DFT results

CuZnO2 (P-4m2, no. 115)
functional: DFT-r2SCAN
electronic density of states near the Fermi level (within about 0.4 eV): 0.475 states/eV per atom
spin polarization near the Fermi level: -80.85 %
max. atomic spin moment m_s: 0.605 μB

ordered GaP0.75As0.25 (Pmm2, no. 25)
functional: DFT-HSE06
calculated min. direct gap: 2.124 eV

Bi5SbTe9, sheet, -1% biaxial strain in its plane
functional: DFT-PBEsol
ionisation energy: 5.20 eV

TiTa2NbC4 (R3m, no. 160), (0001) plane strained biaxially by +1%
functional: rev-vdW-DF2
electronic density of states near the Fermi level (within about 0.2 eV): 0.318 states/eV per atom

WC-type zirconium monotelluride, (0001) plane strained biaxially by +1.5%
functional: revPBE
remark: doubtful
electronic density of states near the Fermi level (within about 0.2 eV): 0.179 states/eV per atom

SnBiInTe4, free-standing 2D crystal, biaxial strain ε_∥ = +1.5%
functional: DFT-PBEsol
m_e*: 0.25 m0

VGaP (P-62m, no. 189)
functional: DFT-PBE
remark: doubtful: it includes the strain energy of another functional's geometry
heat of formation: -0.20 eV per atom

CdGe2I6 (P-3m1, no. 164)
functional: rev-vdW-DF2
calculated min. direct gap: 2.005 eV